Zr2Sn3S10 in P-3m1 was studied in DD-RSH-CAM, where its calculated largest E_g near the Fermi energy equals 2.013 eV and its calculated HOMO-LUMO gap equals 2.013 eV.
ScInGa2O6 in Cm was studied in DD-r2SCANH, where its calculated largest E_g near the Fermi energy equals 4.921 eV and its calculated HOMO-LUMO gap equals 4.921 eV.
Within hybrid DFT (HSE06), a Cl-for-Se substitution in Zn7S4Se3 in R3 (1 out of 6) is found to have a calculated largest E_g near the Fermi energy of 2.669 eV and a calculated HOMO-LUMO gap of 0.000 eV.
When undoped MgTiO3 (geikielite, R-3) is measured, the band gap is 3.7 eV. A Na-for-Ti substitution in geikielite (magnesium titanate) in R-3 (1 out of 8) was studied in DFT-PBEsol, where its calculated largest E_g near the Fermi energy equals 2.762 eV and its calculated HOMO-LUMO gap equals 0.369 eV.